Calculated properties

Within DFT (PBEsol), SnInAg2 (#123) is found to have a heat of formation of 0.0 eV atom⁻¹.
Within SevenNet-0 (machine-learned potential), SnSi2CO8 (#115) is found to have a heat of formation of -1.8 eV atom⁻¹.
ordered Hf0.25Zr0.5Ti0.25O2 (#38) was studied in DFT (PBE), where its heat of formation equals -3.2 eV atom⁻¹.
Within PET-OMat-S (machine-learned potential), GaAl5N6 (#157) is found to have a heat of formation of -1.3 eV atom⁻¹.
SnNiCuIn (#25) was studied in PET-OMat-S (machine-learned potential), where its heat of formation equals 0.0 eV atom⁻¹.
Al2Ga3InAs6 (#8) was studied in revTPSS (remark: doubtful: it includes the strain energy of another functional's geometry), where its heat of formation equals -0.3 eV atom⁻¹.
WTa5N6 (C2/m) was studied in MACE-MPA-0 (machine-learned potential), where its heat of formation equals -0.9 eV atom⁻¹.
HfSnSi2O8 (#156) was studied in DFT (PBE) (remark: doubtful: it includes the strain energy of another functional's geometry), where its heat of formation equals -2.3 eV atom⁻¹.
KLaNb2Se6 (P4/mmm) was studied in SevenNet-l3i5 (machine-learned potential), where its heat of formation equals -1.0 eV atom⁻¹.
Pt7TiSi5Ge3 (#6) was studied in DFT (LDA) (remark: doubtful: it includes the strain energy of another functional's geometry), where its heat of formation equals -0.6 eV atom⁻¹.
Mn3Li2B2 (#55) was studied in DFT (PBE), where its heat of formation equals -0.1 eV atom⁻¹.
Within DFT (LDA), ordered Ba0.5Sr0.5Hf0.5Ti0.5O3 (#47) (remark: doubtful: it includes the strain energy of another functional's geometry) is found to have a heat of formation of -3.6 eV atom⁻¹.